DFT results

clean (001) surface of C54-phase TiSi2 compared with an amorphous HfO2 surface bearing 6.7 OH/nm², initial uptake of MoO2Cl2 after the inhibitor pyridine (100 Pa; a layer with a one-molecule gap in each cell wherever it stays), precursor gas at 10 Pa / transition-state theory on rev-vdW-DF2//r2SCAN+rVV10 (no better than guessing on published processes) (remark: this method missed its lab check on sticking probabilities; first steps on ideal surfaces, not a film's selectivity; one patch of a glass that a learned potential made; the slab has a lower form; this approach missed its lab check on selectivity; uptake on TiSi2(001) is rough) / orders of magnitude in uptake-rate ratio, TiSi2(001) over HfO2, at 250 °C: 0.0 / orders of magnitude in uptake-rate ratio, TiSi2(001) over HfO2, at 400 °C: 0.1 / orders of magnitude in uptake-rate ratio, TiSi2(001) over HfO2, at 550 °C: 0.4